DFT results

| Crystal | Symmetry | Method | Result |
|---|---|---|---|
| Mn$_2$Pt$_5$Ga | Pbam | r2SCAN | per-atom electron population of the occupied Ga(4p) states 2.4; band center ε_4p − E$_F$ of occupied Ga states -4.52 eV |
| cobalt carbonate (CoCO$_3$) | Pnma | r2SCAN+U | per-atom electron population of the occupied Co(3d) states 7.2; barycentre of the filled part of the Co 3d band referenced to the valence band edge E$_v$ -2.41 eV; per-atom electron population of the occupied C(2p) states 1.4; barycentre of the filled part of the C 2p band referenced to the valence band edge E$_v$ -6.87 eV; per-atom electron population of the occupied O(2p) states 4.9; barycentre of the filled part of the O 2p band referenced to the valence band edge E$_v$ -4.02 eV |
| WMoTe2Se2 | P3m1 | r2SCAN+rVV10 | per-atom electron population of the occupied W(5d) states 5.1; barycentre of the filled part of the W 5d band referenced to the valence band edge E$_v$ -2.90 eV; per-atom electron population of the occupied Mo(4d) states 5.3; barycentre of the filled part of the Mo 4d band referenced to the valence band edge E$_v$ -2.81 eV; per-atom electron population of the occupied Te(5s) states 1.8; barycentre of the filled part of the Te 5s band referenced to the valence band edge E$_v$ -11.38 eV |
| Li$_2$SrPbSb$_2$ | P$\bar{3}$m1 | r2SCAN+rVV10 | per-atom electron population of the occupied Pb(6s) states 1.9; barycentre of the filled part of the Pb 6s band referenced to the valence band edge E$_v$ -7.83 eV; per-atom electron population of the occupied Pb(6p) states 2.3; per-atom electron population of the occupied Sb(5s) states 1.7; barycentre of the filled part of the Sb 5s band referenced to the valence band edge E$_v$ -8.46 eV; per-atom electron population of the occupied Sb(5p) states 4.4 |